| Formula | System | Method | Remark | Result |
|---|---|---|---|---|
| amorphous 1:4:1 indium-gallium-zinc oxide | Ga atom (bonded to 6 O; to 5 O without the defect; 2.51 Å from the defect) at interstitial H (charge -1; as a hydroxyl; nearest metals Zn at 2.4 Å, Ga at 2.4 Å, Ga at 2.4 Å, Ga at 2.5 Å and Ga at 2.7 Å) | r2SCAN | such values missed their lab check; a learned potential made the glass; metals trap two of the electrons, and in HSE06 such forms are almost never as stable as charge +1; includes a lasting rearrangement of the glass | gallium-71 quadrupolar coupling C_Q -17.7 MHz; electric field gradient asymmetry parameter 0.73 |
| amorphous In-Ga-Zn oxide (In:Ga:Zn = 1:1:2) | Ga atom (bonded to 4 O at 1.80 to 1.89 Å) (the 3rd highest in coupling of 3 such), defect-free, quenched sample 8 | r²SCAN with semicore states | such values missed their lab check; a learned potential made the glass | gallium-71 quadrupolar coupling C_Q -21.2 MHz |
| amorphous Ga-Zn oxide (Ga:Zn = 5:1) | Ga atom (bonded to 4 O; 3.75 Å from the defect) at an O vacancy holding two H (charge +2; as one H on metal and a hydroxyl; the missing O was bonded to 3 Ga; nearest metals Ga at 1.8 Å, Ga at 1.8 Å, Ga at 2.5 Å, Ga at 3.3 Å and Ga at 3.4 Å) | r2SCAN | such values missed their lab check; a learned potential made the glass | gallium-71 quadrupolar coupling C_Q 13.2 MHz; electric field gradient asymmetry parameter 0.89 |
| a-Ga₂O₃ | Ga atom (bonded to 6 O; 2.61 Å from the defect) at interstitial H (charge -1; as a hydroxyl; nearest metals Ga at 2.5 Å, Ga at 2.6 Å, Ga at 2.9 Å, Ga at 3.2 Å and Ga at 3.2 Å) | r2SCAN | such values missed their lab check; a learned potential made the glass; it may ionize in a larger cell; metals trap two of the electrons | gallium-71 quadrupolar coupling C_Q -10.3 MHz; electric field gradient asymmetry parameter 0.57 |
| amorphous In-Ga-Zn oxide (In:Ga:Zn = 3:2:1) | Ga atom (bonded to 5 O; 3.46 Å from the defect) at interstitial H (charge +1; as a hydroxyl; nearest metals In at 2.6 Å, In at 2.7 Å, In at 2.7 Å, Ga at 2.8 Å and In at 3.0 Å) | LAK on r²SCAN geometries | such values missed their lab check; a learned potential made the glass | gallium-71 quadrupolar coupling C_Q 19.3 MHz |
| a-In-Ga-O (cation ratio In:Ga = 1:1) | Ga atom (bonded to 5 O; 3.55 Å from the defect) at an O vacancy (charge +2; the missing O was bonded to 2 In and 1 Ga; nearest metals In at 1.9 Å, In at 2.3 Å, Ga at 2.6 Å, Ga at 3.1 Å and In at 3.2 Å) | r2SCAN | such values missed their lab check; a learned potential made the glass | gallium-71 quadrupolar coupling C_Q -19.2 MHz; electric field gradient asymmetry parameter 0.71 |
| amorphous 1:2:1 indium-gallium-zinc oxide | Ga atom (bonded to 5 O at 1.83 to 2.01 Å), quenched sample no. 8, free of defects | r²SCAN with semicore states | such values missed their lab check; a learned potential made the glass | gallium-71 quadrupolar coupling C_Q -8.8 MHz |
| a-In-Ga-O (cation ratio In:Ga = 1:2) | Ga atom (bonded to 4 O at 1.80 to 1.93 Å), quenched sample no. 4, free of defects | LAK on r²SCAN geometries | such values missed their lab check; a learned potential made the glass | gallium-71 quadrupolar coupling C_Q -23.4 MHz |
| amorphous Ga-Zn oxide (Ga:Zn = 1:1) | Ga atom (bonded to 4 O; 3.18 Å from the defect) at an O vacancy holding one H (charge -1; as H on metal; the missing O was bonded to 2 Ga and 1 Zn; nearest metals Ga at 1.4 Å, Ga at 2.0 Å, Zn at 2.0 Å, Ga at 3.3 Å and Ga at 3.5 Å) | HSE06 on r²SCAN geometries | such values missed their lab check; a learned potential made the glass; metals trap two of the electrons; includes a lasting rearrangement of the glass | gallium-71 quadrupolar coupling C_Q 15.9 MHz |
| a-In-Ga-O (cation ratio In:Ga = 1:5) | Ga atom (bonded to 4 O; 3.96 Å from the defect) at an O vacancy (charge 0; the missing O was bonded to 3 Ga; nearest metals Ga at 1.9 Å, Ga at 2.2 Å, Ga at 2.4 Å, Ga at 2.6 Å and Ga at 3.9 Å) | LAK on r²SCAN geometries | such values missed their lab check; a learned potential made the glass | gallium-71 quadrupolar coupling C_Q 32.5 MHz |
| amorphous In-Ga-Zn oxide (In:Ga:Zn = 1:3:2) | Ga atom (bonded to 4 O; 3.06 Å from the defect) at interstitial H (charge -1; as H on metal; nearest metals Zn at 1.8 Å, In at 2.0 Å, Zn at 2.0 Å, Ga at 3.1 Å and Zn at 3.6 Å) | LAK on r²SCAN geometries | such values missed their lab check; a learned potential made the glass; usually not the lowest form at this charge; includes a lasting rearrangement of the glass; the sign means little, as η is near 1 | gallium-71 quadrupolar coupling C_Q 8.2 MHz |
| amorphous In-Ga-Zn oxide (In:Ga:Zn = 1:3:6) | Ga atom (bonded to 5 O; to 4 O without the defect; 2.57 Å from the defect) at interstitial H (charge -1; as a hydroxyl; nearest metals Zn at 2.3 Å, Zn at 2.5 Å, Ga at 2.6 Å, Ga at 2.6 Å and Zn at 2.7 Å) | LAK on r²SCAN geometries | such values missed their lab check; a learned potential made the glass; it may ionize in a larger cell; metals trap two of the electrons, and in HSE06 such forms are almost never as stable as charge +1 | gallium-71 quadrupolar coupling C_Q -14.1 MHz |
| amorphous 2:1:3 indium-gallium-zinc oxide | Ga atom (bonded to 4 O at 1.82 to 1.89 Å), quenched sample no. 6, free of defects | r²SCAN with semicore states | such values missed their lab check; a learned potential made the glass | gallium-71 quadrupolar coupling C_Q 15.7 MHz |
| a-Ga-Zn-O (cation ratio Ga:Zn = 1:2) | Ga atom (bonded to 4 O at 1.81 to 1.90 Å), quenched sample no. 7, free of defects | LAK on r²SCAN geometries | such values missed their lab check; a learned potential made the glass | gallium-71 quadrupolar coupling C_Q -17.4 MHz |
| a-InGaZnO₄ | Ga atom (bonded to 4 O; 2.96 Å from the defect) at an O vacancy with one H 3.5 Å away (charge -1; as H on metal; the missing O was bonded to 3 In and 1 Ga; the metals nearest to the vacant site are In at 1.6 Å, In at 1.8 Å, In at 2.2 Å, Zn at 3.5 Å and Ga at 3.6 Å) | HSE06 on r²SCAN geometries | such values missed their lab check; a learned potential made the glass; metals trap two of the electrons, and in HSE06 such forms are almost never as stable as charge +1 | gallium-71 quadrupolar coupling C_Q 22.0 MHz |
| amorphous 2:3:1 indium-gallium-zinc oxide | Ga atom (with a share of the trapped electrons; neighbours O at 1.86, 1.87 and 1.93 Å; nearest metal Ga at 2.47 Å; 1.64 Å from the defect) at an O vacancy holding one H (charge -1; as H on metal; the missing O was bonded to 1 In, 2 Ga and 1 Zn; nearest metals Ga at 1.6 Å, Ga at 1.8 Å, Zn at 2.5 Å, In at 2.8 Å and Ga at 3.3 Å) | r2SCAN | such values missed their lab check; a learned potential made the glass; metals trap two of the electrons, and in HSE06 such forms are almost never as stable as charge +1 | gallium-71 quadrupolar coupling C_Q 28.1 MHz; electric field gradient asymmetry parameter 0.18 |
| a-Ga-Zn-O (cation ratio Ga:Zn = 2:1) | Ga atom (bonded to 4 O; 3.36 Å from the defect) at an O vacancy holding one H (charge +1; as H on metal; the missing O was bonded to 2 Ga and 1 Zn; nearest metals Ga at 2.1 Å, Zn at 2.4 Å, Ga at 2.5 Å, Ga at 2.6 Å and Zn at 3.2 Å) | r2SCAN | such values missed their lab check; a learned potential made the glass | gallium-71 quadrupolar coupling C_Q -14.1 MHz; electric field gradient asymmetry parameter 0.53 |
| amorphous 2:1:2 indium-gallium-zinc oxide | Ga atom (bonded to 4 O at 1.82 to 1.86 Å) (the higher in coupling of 2 such), quenched sample no. 5, free of defects | r²SCAN with semicore states | such values missed their lab check; a learned potential made the glass | gallium-71 quadrupolar coupling C_Q 14.8 MHz |
| a-In-Ga-O (cation ratio In:Ga = 3:1) | Ga atom (bonded to 4 O; to 5 O without the defect; 3.54 Å from the defect) at interstitial H (charge +1; as a hydroxyl; nearest metals Ga at 2.4 Å, In at 2.6 Å, In at 2.7 Å, In at 2.8 Å and In at 3.1 Å) | LAK on r²SCAN geometries | such values missed their lab check; a learned potential made the glass; the sign means little, as η is near 1 | gallium-71 quadrupolar coupling C_Q 9.2 MHz |